Calculated properties

At the B3PW91 level, C2H8ClNOSi (P-1, No. 2) shows a computed band gap of 7.10 eV. At the HSE06+D3(BJ) level, AsTe (C2/c, No. 15) (pressurized to 3 GPa) shows a computed band gap of 0.00 eV.